Computed values

## GdNa3Cl6 in R-3
r²SCAN+rVV10 results
remark: the crystal is unstable
energy change on hydrolysis to give HCl: -0.20 eV per H₂O

## HgBrCl in Cmc21, anion: Cl
r²SCAN+D4 results
energy change on hydrolysis to give HCl: 0.80 eV per H₂O

## cesium hexachlorobismuthate(III) (Cs3BiCl6) in P42/m
r²SCAN+rVV10 results
energy change on hydrolysis to give HCl: 1.23 eV per H₂O

## GdNaRb2Cl6 in P21/c
r²SCAN+rVV10 results
remark: the crystal is unstable
energy change on hydrolysis to give HCl: 0.19 eV per H₂O